At the PBEsol level, ruthenium incorporated on the hafnium sublattice in cotunnite hafnium dioxide (Pnma, no. 62) (1 in every 8 substituted) (remark: doubtful: differences from other cells or methods may come from unequal k-meshes, smearings or other settings) shows a largest spin moment on one atom of 1.200 μB. At the rVV10 level, niobium incorporated on the tantalum sublattice in S7SeSn3Ta (P3m1, no. 156) (1 in every 4 substituted) shows a density of states within about 0.4 eV of the Fermi level of 0.234 states/eV per atom.